Computed values

Task: estimate the GGA-PBEsol result for rhombohedral K₂SeCl₃I₃ [R3m] (at p = 2 GPa).
Answer: unit-cell parameter a 7.379 Å, cell length c 17.27 Å, mass per unit volume 3.941 g/cc, ⟨d_NN⟩ 2.777 Å and mean bond length between the K site and its 12 nearest neighbours 3.639 Å